Simulation summary

The (0001) surface of CaMg2Bi2 (P-3m1) (22.8 Å film) was studied in PBE0@PBE, where its ionisation energy equals 4.36 eV.

Within PBEsol+D3(BJ), alpha-Al2O3 (0001) (R-3c) (6.6-Å-thick slab) is found to have an ionisation energy of 6.89 eV.

Within PBEsol, the (010) surface of M'-YTaO4 (P2/c) (5.4 Å film) is found to have an ionisation energy of 7.70 eV.

A sheet of Ge2NBr (Pmn2_1) (number of layers: 1) was studied in HSE06@PBE, where its ionisation energy equals 5.50 eV.

The (100) surface of InAl4P3As2 (Imm2) (6.0 Å film) was studied in LDA, where its ionisation energy equals 5.42 eV.

Within r2SCAN, the (010) surface of InGaAlAs3 (Imm2) (10.3 Å film) is found to have an ionisation energy of 5.21 eV.

Within rSCAN, a sheet of In4Br3Cl is found to have an ionisation energy of 4.99 eV.

Within PBE, the (110) surface of GeSiO4 (C2221) (15.2 Å film) is found to have an ionisation energy of 8.23 eV.

Within PBEsol, the (001) surface of tetragonal scheelite BiVO4 (I41/a) (5.8 Å film) is found to have an ionisation energy of 7.29 eV.

Within LDA, a sheet of GeSb2STe3 (remark: doubtful) is found to have an ionisation energy of 4.60 eV.

Within HSE03, O'3-NaNiO2 (100) (7.5-Å-thick slab) (remark: doubtful: this k-mesh is coarse for a metal) is found to have an ionisation energy of 6.89 eV.

A sheet of GeBi2Te4 (R-3m) (number of layers: 1) was studied in rev-vdW-DF2, where its ionisation energy equals 5.37 eV.

chalcopyrite CuInS2 (110) (I-42d) (5.8-Å-thick slab) was studied in HSE03, where its ionisation energy equals 5.80 eV. Measurements on CuInS2 (I-42d) find an ionisation energy of 5.05 eV.

Within rev-vdW-DF2, a sheet of 6R-PbI2 (R-3m) (4 layers) is found to have an ionisation energy of 6.29 eV.

The (010) surface of Cd2ZnSTe2 (Cm) (8.8 Å film) was studied in PBE, where its ionisation energy equals 5.53 eV.

Within LDA, Si2CGe (110) (I-42d) (8.8-Å-thick slab) is found to have an ionisation energy of 4.99 eV.

Within PBE, a sheet of In8Se4Te3S (remark: doubtful) is found to have an ionisation energy of 5.63 eV.

Within HSE06@PBE, the (100) surface of monoclinic GaAlO3 (C2/m) (11.7 Å film) is found to have an ionisation energy of 8.17 eV.

In5P3Sb2 (11-20) (R3m) (6.5-Å-thick slab) was studied in PBEsol, where its ionisation energy equals 4.97 eV.

Within r2SCAN, a sheet of P (biaxially strained in-plane by +0.8%) is found to have an ionisation energy of 5.26 eV.

Within PBE, GaAlNP (11-20) (P3m1) (5.3-Å-thick slab) is found to have an ionisation energy of 5.48 eV.

Within PBE, Mg2SnS3 (010) (Immm) (11.0-Å-thick slab) is found to have an ionisation energy of 4.66 eV.

CdBiS2Br (010) (C2/m) (4.0-Å-thick slab) was studied in LDA, where its ionisation energy equals 6.43 eV.

MgGeN2 (11-20) (P3m1) (6.4-Å-thick slab) was studied in PBEsol, where its ionisation energy equals 5.08 eV.